LDA run on Cd3MnO4 in Pmmm finished: average DOS within approximately ±0.4 eV of the Fermi level = 0.117 states/eV per atom, maximum atom-resolved spin moment = 4.598 Bohr magnetons
AM05 run on ordered Hf0.5Ti0.5TaGe in P4mm finished: average DOS within approximately ±0.4 eV of the Fermi level = 0.503 states/eV per atom
LDA run on Rh3Pd3Zn3InGa2 in Cmm2 finished: average DOS within approximately ±0.4 eV of the Fermi level = 0.359 states/eV per atom
LDA run on ordered YCoSi0.25Ge0.75 in I4mm finished: average DOS within approximately ±0.4 eV of the Fermi level = 0.922 states/eV per atom